crystal & space group & case & method & result \\
\hline
fluorite ceria & - & +1.5% shear deformation between [110] and [001] & DFT-PBE & mean distance to the closest neighbouring atom 2.350 Å; d$_{min}$(Ce–first shell) 2.350 Å; d$_{max}$ from Ce to its first coordination shell 2.382 Å \\
HfMoO$_6$Pb & F-43m & fixed BaHfMoO$_6$ cell & DFT-PBE & mean distance to the closest neighbouring atom 2.057 Å; mean Pb-site bond distance (CN = 12) 2.853 Å \\
PdPtGe & Amm2 & +3.6% shear strain between [010] and [001] & DFT-PBEsol & mean distance to the closest neighbouring atom 2.497 Å; d$_{min}$(Pd–first shell) 2.425 Å; d$_{max}$ from Pd to its first coordination shell 2.921 Å \\
AgPt3Au2 & C2 & +1.6% biaxial strain in the (001) plane, other dimensions held & DFT-r2SCAN & mean distance to the closest neighbouring atom 2.806 Å; d$_{min}$(Ag–first shell) 2.840 Å; d$_{max}$ from Ag to its first coordination shell 2.966 Å \\
ordered HgS$_{0.25}$Se$_{0.75}$ & Cm & fixed Cd$_4$SSe$_3$ cell & DFT-PBEsol & mean distance to the closest neighbouring atom 2.578 Å; mean Hg-site bond distance (CN = 4) 2.603 Å \\
In2AsBi & P-4m2 & lattice parameters set to In2AsSb values & DFT-PBEsol & mean distance to the closest neighbouring atom 2.869 Å; mean Bi-site bond distance (CN = 10) 3.193 Å \\
AsPb$_4$ & I4/mmm & +3% shear deformation between [100] and [001] & DFT-PBE & mean distance to the closest neighbouring atom 3.243 Å; d$_{min}$(Pb–first shell) 3.122 Å; d$_{max}$ from Pb to its first coordination shell 3.762 Å \\
CaB2PtO6 & R-3 & +1.5% biaxial strain in the (10-10) plane, other dimensions held & DFT-PBE & mean distance to the closest neighbouring atom 1.557 Å; d$_{min}$(Ca–first shell) 2.410 Å; d$_{max}$ from Ca to its first coordination shell 2.430 Å \\
Hg2SSe & R3m & on the lattice of Cd2SSe & DFT-PBEsol & mean distance to the closest neighbouring atom 2.551 Å; mean Hg-site bond distance (CN = 4) 2.582 Å \\
BiBr$_6$CuK$_2$ & Fm-3m & fixed K$_2$CuBiI$_6$ cell & DFT-PBE & mean distance to the closest neighbouring atom 3.201 Å; mean Br-site bond distance (CN = 2) 2.969 Å \\
sarcopside-type Ni$_3$O$_8$P$_2$ & - & +3% strain along [010], no Poisson relaxation & DFT-PBEsol & mean distance to the closest neighbouring atom 1.666 Å; d$_{min}$(Ni–first shell) 1.999 Å; d$_{max}$ from Ni to its first coordination shell 2.177 Å \\
Ba$_4$O$_{15}$PbTi$_5$ & P4/mmm & under biaxial strain of +2.25% in the (001) plane, other dimensions fixed & DFT-PBE & mean distance to the closest neighbouring atom 2.192 Å; d$_{min}$(Ba–first shell) 2.874 Å; d$_{max}$ from Ba to its first coordination shell 2.900 Å \\
magnesium metasilicate & C2/m & under biaxial strain of +4.5% in the (001) plane, other dimensions fixed & DFT-PBEsol & mean distance to the closest neighbouring atom 1.725 Å; d$_{min}$(Mg–first shell) 2.011 Å; d$_{max}$ from Mg to its first coordination shell 2.452 Å \\
Ba3Ti2SnO9 & Amm2 & +2.4% uniaxial strain along [001], other dimensions held & DFT-PBE & mean distance to the closest neighbouring atom 2.143 Å; d$_{min}$(Ti–first shell) 1.882 Å; d$_{max}$ from Ti to its first coordination shell 2.276 Å \\
AlAsIn$_2$Sb$_2$ & Cm & fixed In$_2$AlPSb$_2$ cell & DFT-PBEsol & mean distance to the closest neighbouring atom 2.563 Å; mean As-site bond distance (CN = 4) 2.576 Å \\
GaAl3N4 & P-43m & +1.6% biaxial strain in the (001) plane, other dimensions held & DFT-PBEsol & mean distance to the closest neighbouring atom 1.922 Å; d$_{min}$(Al–first shell) 1.915 Å; d$_{max}$ from Al to its first coordination shell 1.916 Å \\